[rev-vdW-DF2] tetragonal In₂GaAs₃ (No. 119): calculated HOMO-LUMO gap = 0.000 eV
[PBEsol] orthorhombic HfPdSi (No. 62), Al incorporated on the Si sublattice (Al(Si)), 1 in every 8 substituted: calculated HOMO-LUMO gap = 0.000 eV
[PBEsol] trigonal In₂CS (No. 156), Si incorporated on the In sublattice (Si(In)) (4-fold site), at a (0001) biaxial strain of +1% (ordered structure's axes), site fraction 1/18: calculated HOMO-LUMO gap = 0.000 eV
[PBEsol] InGaBP3 (P3m1), neutral B vacancy, 24-atom cell: calculated HOMO-LUMO gap = 0.000 eV